At the r²SCAN level, zinc-blende tin carbide shows a formation enthalpy of 0.7 eV/atom.